Formula	Symmetry	Theory	Result
La12MgFe6	Im-3	r2SCAN meta-GGA	average Bader volume of La 30.3 Å3; average Bader volume of Mg 38.2 Å3; average Bader volume of Fe 24.4 Å3
Li4Sc3NpSe8	R-3m	r2SCAN meta-GGA	average Bader volume of Li 4.0 Å3; average Bader volume of Sc 10.9 Å3; average Bader volume of Np 20.7 Å3; average Bader volume of Se 34.6 Å3